Simulation summary

Compound	System	Theory	Remark	Result
clean Cu(111)	ordered monolayer of the alkyne C12H5F17 (R-C≡CH → RCC* + ½ H2, R = 1H,1H,2H,2H-perfluorodecyl), 3.04 molecules per nm², 1 per cell	BEEF-vdW on rev-vdW-DF2 geometries	not checked against measurements	reaction energy per molecule (from the uncoated surface and the gas, negative if favourable) -1.01 eV; work function of the uncoated surface 4.98 eV
clean Mo(110)	ordered monolayer of the thiol C18H38S (R-SH → RS* + ½ H2, R = octadecyl), 3.58 molecules per nm², 1 per cell	rev-vdW-DF2	not checked against measurements	reaction energy per molecule (from the uncoated surface and the gas, negative if favourable) -4.01 eV; reaction energy per area (from the uncoated surface and the gas, negative if favourable) -14.4 eV/nm²; work function of the uncoated surface 4.84 eV
bare TiN(100)	ordered monolayer of the phosphonic acid C6H7O3P (R-PO(OH)2 → RPO3H* + ½ H2, R = phenyl), 4.48 molecules per nm², 2 per cell	rev-vdW-DF2	not checked against measurements	reaction energy per molecule (from the uncoated surface and the gas, negative if favourable) -3.25 eV; reaction energy per area (from the uncoated surface and the gas, negative if favourable) -14.6 eV/nm²; work function of the uncoated surface 3.19 eV
bare (101) surface of anatase TiO2	ordered monolayer of the carboxylic acid C3H6O2 (R-COOH → RCOO* + H*, R = ethyl, H* on a surface anion), 5.17 molecules per nm², 2 per cell	r²SCAN+rVV10 on rev-vdW-DF2 geometries	not checked against measurements; protons moved, so the layer isn't quite the equation's product	reaction energy per molecule (from the uncoated surface and the gas, negative if favourable) -1.46 eV
clean W(110)	ordered monolayer of the phosphonic acid C4H11O3P (R-PO(OH)2 → RPO3H* + ½ H2, R = butyl), 4.72 molecules per nm², 1 per cell	BEEF-vdW on rev-vdW-DF2 geometries	not checked against measurements	reaction energy per molecule (from the uncoated surface and the gas, negative if favourable) -2.49 eV; work function of the uncoated surface 5.07 eV
clean Co(0001)	ordered monolayer of the amine C8H19N (R-NH2 → RNH2*, R = octyl), 5.44 molecules per nm², 2 per cell	rev-vdW-DF2	not checked against measurements	reaction energy per molecule (from the uncoated surface and the gas, negative if favourable) -1.29 eV; reaction energy per area (from the uncoated surface and the gas, negative if favourable) -7.0 eV/nm²; work function of the uncoated surface 5.23 eV
α-cristobalite SiO2(101) (4.9 single silanols/nm²)	ordered monolayer of the aminosilane C6H17NSi (O-H* + R-SiMe2(NMe2) → O-SiMe2R* + HNMe2, R = ethyl), 2.45 molecules per nm², 2 per cell	BEEF-vdW on rev-vdW-DF2 geometries	not checked against measurements	reaction energy per molecule (from the uncoated surface and the gas, negative if favourable) -1.07 eV
clean Ru(0001)	ordered monolayer of the alcohol C12H26O (R-OH → RO* + ½ H2, R = dodecyl), 5.29 molecules per nm², 1 per cell	r²SCAN+rVV10 on rev-vdW-DF2 geometries	not checked against measurements	reaction energy per molecule (from the uncoated surface and the gas, negative if favourable) -1.70 eV; work function of the uncoated surface 5.16 eV
clean Ag(111)	ordered monolayer of the phosphonic acid C10H6F17O3P (R-PO(OH)2 → RPO3H* + ½ H2, R = 1H,1H,2H,2H-perfluorodecyl), 2.32 molecules per nm², 1 per cell	BEEF-vdW on rev-vdW-DF2 geometries	not checked against measurements	reaction energy per molecule (from the uncoated surface and the gas, negative if favourable) -1.52 eV; work function of the uncoated surface 4.65 eV
(0001) surface of β-Si3N4 with OH and NH coverages of 6.0 and 6.0 nm⁻²	ordered monolayer of the silanetriol C8H20O3Si (O-H* + R-Si(OH)3 → O-Si(OH)2R* + H2O, R = octyl), 4 molecules per nm², 2 per cell	r²SCAN+rVV10 on rev-vdW-DF2 geometries	not checked against measurements; the silanes aren't cross-linked	reaction energy per molecule (from the uncoated surface and the gas, negative if favourable) -1.00 eV
adsorbate-free monoclinic HfO2(001) surface	ordered monolayer of the carboxylic acid C19H38O2 (R-COOH → RCOO* + H*, R = octadecyl, H* on a surface anion), 3.79 molecules per nm², 1 per cell	r²SCAN+rVV10 on rev-vdW-DF2 geometries	not checked against measurements; includes a rearrangement of the surface	reaction energy per molecule (from the uncoated surface and the gas, negative if favourable) -4.16 eV
bare Cu2O(111)	ordered monolayer of the carboxylic acid C11H5F17O2 (R-COOH → RCOO* + H*, R = 1H,1H,2H,2H-perfluorodecyl, H* on a surface anion), 1.61 molecules per nm², 1 per cell	rev-vdW-DF2	not checked against measurements; a non-stoichiometric surface may be more stable; protons moved, so the layer isn't quite the equation's product; includes a rearrangement of the surface; the reference surface relaxed to a lower form	reaction energy per molecule (from the uncoated surface and the gas, negative if favourable) -2.13 eV; reaction energy per area (from the uncoated surface and the gas, negative if favourable) -3.4 eV/nm²
bare Ta(110)	ordered monolayer of the phosphonic acid C8H19O3P (R-PO(OH)2 → RPO3H* + ½ H2, R = octyl), 4.35 molecules per nm², 1 per cell	rev-vdW-DF2	not checked against measurements	reaction energy per molecule (from the uncoated surface and the gas, negative if favourable) -3.64 eV; reaction energy per area (from the uncoated surface and the gas, negative if favourable) -15.8 eV/nm²; work function of the uncoated surface 4.98 eV
bare α-Al2O3(0001) slab	ordered monolayer of the amine C18H39N (R-NH2 → RNH2*, R = octadecyl), 3.41 molecules per nm², 2 per cell	r²SCAN+rVV10 on rev-vdW-DF2 geometries	not checked against measurements	reaction energy per molecule (from the uncoated surface and the gas, negative if favourable) -3.31 eV
clean Au(111)	ordered monolayer of the thiol C10H5F17S (R-SH → RS* + ½ H2, R = 1H,1H,2H,2H-perfluorodecyl), 2.75 molecules per nm², 1 per cell	BEEF-vdW on rev-vdW-DF2 geometries	not checked against measurements; without the metal adatoms that real thiolates bind; without the herringbone reconstruction	reaction energy per molecule (from the uncoated surface and the gas, negative if favourable) -0.90 eV
adsorbate-free monoclinic ZrO2(-111) surface	ordered monolayer of the phosphonic acid C2H7O3P (R-PO(OH)2 → RPO3H* + H*, R = ethyl, H* on a surface anion), 2.25 molecules per nm², 1 per cell	optB88-vdW on rev-vdW-DF2 geometries	not checked against measurements; protons moved, so the layer isn't quite the equation's product	reaction energy per molecule (from the uncoated surface and the gas, negative if favourable) -3.67 eV
H/Si(111) (1 ML, on-top sites)	ordered monolayer of the alkene C6H12 (Si-H* + R-CH=CH2 → Si-CH2CH2R*, R = butyl), 5.21 molecules per nm², 2 per cell	rev-vdW-DF2	not checked against measurements	reaction energy per molecule (from the uncoated surface and the gas, negative if favourable) -1.35 eV; reaction energy per area (from the uncoated surface and the gas, negative if favourable) -7.0 eV/nm²